Task: estimate the DFT (PBEsol) result for the band of the symmetric Si-O stretch of O bonded to two Si (mixed with the symmetric Si-C stretch of CH3 bonded to Si; rock of CH3 bonded to Si; one mode per cell) at the reacting site after the step O-H* + SiMe2(NMe2)2 → O-SiMe2(NMe2)* + HNMe2 on Q³ α-cristobalite SiO2(101) surface (4.9 SiOH nm⁻²) (cell area 1.6 nm²) (remark: not checked against measurements; the product may have lower forms; less sure, as it couples to atoms that were held).
Answer: infrared intensity (per cell, field normal to the surface) 1.0 km/mol

Q: What does HSE06-D3(BJ) give for the band of the Si-Cl stretch of Cl bonded to Si (mixed with the torsion of NH2 bonded to Si; skeletal bend at Si bonded to two C, Cl and N; one mode per cell) at the reacting site after the step N-H* + SiMe3Cl → N-SiMe2Cl* + CH4 on β-Si3N4(0001) with 6.0 NH2 and 6.0 NH per nm² (1.5 nm² cell) (remark: not checked against measurements; the product may have lower forms; less sure, as it couples to atoms that were held)?
A: The infrared intensity (per cell, field normal to the surface) is 1.7 km/mol.

Task: estimate the r2SCAN+rVV10 result for the band of the symmetric Si-H stretch of SiH2 bonded to Ge and Si (mixed with the Si-H stretch of SiH3 bonded to Si; one mode per cell) at the reacting site after the step Si2H6(g) → Si2H5* + H* (at neighbouring atoms of two dimers in one row (bare Si and bare Ge)) on clean Si(001)-(2×1) surface (cell area 2.4 nm²) (remark: not checked against measurements; this method's intensities are noisy on Si and Ge, and weak ones by twofold or more; the product may have lower forms).
Answer: infrared intensity (per cell, field normal to the surface) 7.5 km/mol

Task: estimate the r2SCAN+rVV10 result for the band of the O-H stretch of hydrogen-bonded OH bonded to two Hf (2 modes per cell) at the reacting site before the step O-H* + HfCl4 → O-HfCl3* + HCl on hydroxylated monoclinic HfO2(-111) with terminal and bridging OH densities of 2.3 and 2.3 nm⁻² respectively (cell area 1.3 nm²) (remark: not checked against measurements).
Answer: infrared intensity (per cell, field normal to the surface) 75 km/mol